Simulation summary

CrTiAsO6 in P-31c
functional: r²SCAN+U
shear modulus: 121 GPa
Young's modulus E: 304 GPa
Poisson ratio (ν): 0.26
calculated density: 5.09 g/cm^3
incompressibility K: 205 GPa
elastic anisotropy index Aᵁ: 0.17

Ni5InGa2 in I4/mmm
functional: r²SCAN
shear modulus: 48.9 GPa
Young's modulus E: 134 GPa
Poisson ratio (ν): 0.37
calculated density: 9.27 g/cm^3
incompressibility K: 174 GPa
elastic anisotropy index Aᵁ: 5.5

ScTiIrCu in F-43m
functional: r²SCAN
shear modulus: 40.4 GPa
Young's modulus E: 112 GPa
Poisson ratio (ν): 0.38
calculated density: 9.26 g/cm^3
incompressibility K: 158 GPa
elastic anisotropy index Aᵁ: 0.83

Ca3Rh2Ga3 in Pnma
functional: r²SCAN
shear modulus: 23.0 GPa
Young's modulus E: 61.8 GPa
Poisson ratio (ν): 0.34
calculated density: 5.11 g/cm^3
incompressibility K: 63.5 GPa
elastic anisotropy index Aᵁ: 0.35

SrPt5 in P6/mmm
functional: r²SCAN
shear modulus: 74.5 GPa
Young's modulus E: 196 GPa
Poisson ratio (ν): 0.31
calculated density: 15.7 g/cm^3
incompressibility K: 173 GPa
elastic anisotropy index Aᵁ: 0.16
experimental value: density = 16.14 g/cm³ (Cu5Ca type)

SrGeP2 in I-42d
functional: r²SCAN
shear modulus: 11.9 GPa
Young's modulus E: 33.1 GPa
Poisson ratio (ν): 0.40
calculated density: 3.79 g/cm^3
incompressibility K: 45.9 GPa
elastic anisotropy index Aᵁ: 33

Mg14CdZnO16 in P4/mmm
functional: r²SCAN
shear modulus: 119 GPa
Young's modulus E: 289 GPa
Poisson ratio (ν): 0.21
calculated density: 4.17 g/cm^3
incompressibility K: 166 GPa
elastic anisotropy index Aᵁ: 0.17

La3Ir7Ga2 in R-3m
functional: r²SCAN
shear modulus: 73.7 GPa
Young's modulus E: 195 GPa
Poisson ratio (ν): 0.33
calculated density: 14.4 g/cm^3
incompressibility K: 186 GPa
elastic anisotropy index Aᵁ: 0.17

fluckite CaMn(HAsO4)2·2H2O
functional: r²SCAN+U+rVV10
shear modulus: 23.2 GPa
Young's modulus E: 60.3 GPa
Poisson ratio (ν): 0.30
calculated density: 3.18 g/cm^3
incompressibility K: 47.5 GPa
elastic anisotropy index Aᵁ: 1.5
experimental value: density = 3.05 g/cm³ (fluckite, measured specific gravity)

Fr2NaBiBr6 in Fm-3m
functional: r²SCAN+rVV10
shear modulus: 11.1 GPa
Young's modulus E: 28.2 GPa
Poisson ratio (ν): 0.27
calculated density: 5.23 g/cm^3
incompressibility K: 20.2 GPa
elastic anisotropy index Aᵁ: 0.55

LaMg3As3 in R-3
functional: r²SCAN+rVV10
shear modulus: 36.4 GPa
Young's modulus E: 90.1 GPa
Poisson ratio (ν): 0.24
calculated density: 4.05 g/cm^3
incompressibility K: 57.0 GPa
elastic anisotropy index Aᵁ: 0.23

Nb2Fe3Co in R-3m
functional: r²SCAN
shear modulus: 91.0 GPa
Young's modulus E: 233 GPa
Poisson ratio (ν): 0.28
calculated density: 8.38 g/cm^3
incompressibility K: 177 GPa
elastic anisotropy index Aᵁ: 0.07